Simulation summary

Crystal & Space group & Theory & Result \\
\hline
Cu$_3$Zn$_7$ & C2/m & r2SCAN & unscreened Drude ħω_p 9.24 eV; lowest principal unscreened plasma frequency 9.04 eV; ħω of the lowest plasmon 12.43 eV; −ε′/ε″ (633 nm) 0.85; percentage of solar radiation absorbed by an opaque slab 21 %; daylight transmission at 10 nm thickness 18 % \\
Rb2ReBr4F2 & C2/m & r²SCAN+rVV10 & splitting between the top valence band and the next same-spin band 0.03 eV \\